First-principles data

1. Mg2ZnSeS2 [Cmc2_1], holes: HSE06 with spin–orbit coupling (S²σ/τ)_max at T = 300 K 7.7 ×10¹⁰ W/(m K² s), (S²σ/τ)_max at T = 600 K 21 ×10¹⁰ W/(m K² s), (S²σ/τ)_max at T = 900 K 33 ×10¹⁰ W/(m K² s)
2. BeCdSi2P4 [I-4]: DFT (r2SCAN) average vibrational frequency of the beryllium atoms 442 1/cm, average vibrational frequency of the cadmium atoms 115 1/cm, average vibrational frequency of the silicon atoms 354 1/cm, average vibrational frequency of the phosphorus atoms 312 1/cm